DFT results

## reaction Si2H6* → 2 SiH3* on Ir(111) precovered with 2.5 Me-amd per nm², 1.61 nm² cell, Me-amd: N,N'-dimethylacetamidinate
r2SCAN+rVV10//rev-vdW-DF2 results
remark: the same calculation in rev-vdW-DF2 missed its lab check on clean surfaces' barriers; a bond is so stretched that an adsorbate may be little more than its pieces; the path may rise further; only an estimate, as no saddle converged
reverse activation energy relative to the separately adsorbed products: 4.68 eV

## surface reaction Si3H8* → SiH3SiHSiH3* + H* over PtSi(011), Si-terminated, axes b < a < c, with a preadsorbed Si density of 15.8 per nm², supercell area of 1.58 nm²
r2SCAN+rVV10//rev-vdW-DF2 results
remark: the same calculation in rev-vdW-DF2 missed its lab check on clean surfaces' barriers; the surface itself rearranges; the layer rearranges into a lower form than its reference; an adsorbed state may be short-lived; the search may have missed a lower arrangement of the layer
reverse activation energy relative to the separately adsorbed products: 1.94 eV

## SiH4* → SiH3* + H* on Ni/Si-terminated NiSi(111) with 2.6 preadsorbed PF3 per nm², supercell area of 1.16 nm²
RPBE//rev-vdW-DF2 results
reverse activation energy relative to the separately adsorbed products: 1.59 eV
ETS relative to the gas-phase reactant: 0.62 eV

## SiHCl3* → SiHCl2* + Cl* step on Si-terminated Mo3Si(110) at a CO precoverage of 3.0 nm⁻², supercell area of 1.35 nm²
RPBE//rev-vdW-DF2 results
remark: DFT didn't follow the whole path
reverse activation energy relative to the separately adsorbed products: 0.96 eV

## CH3CH2I* dissociation to CH2CH2I* + H* on (CH3)3CN/Mo(110) with 2.9 (CH3)3CN species/nm², supercell area of 1.75 nm²
optB88-vdW//rev-vdW-DF2 results
remark: the same calculation in rev-vdW-DF2 missed its lab check on clean surfaces' barriers; an adsorbed state may be short-lived; the barrier may be too high, as the path starts above the reactants' lowest state; the path may rise further; only an estimate, as no saddle converged; further bonds break past the saddle
reverse activation energy relative to the separately adsorbed products: 0.99 eV